First-principles data

| compound | space group | system | method | calculated energy band gap [eV] |
|---|---|---|---|---|
| tetragonal BC$_{2}$LaY | I4mm, no. 107 | (100) slab, 5.6 Å film | HSE12 | 0.00 |